reduced-density amorphous InGaZnO4 (ρ = 4.75 g cm⁻³), O atom (bonded to 2 Ga and 1 Zn at 1.84 to 2.07 Å), melt-quench model no. 8, without defects
functional: LAK on r²SCAN geometries
remark: such values missed their lab check; a learned potential made the glass
¹⁷O quadrupolar coupling constant C_Q: 4.59 MHz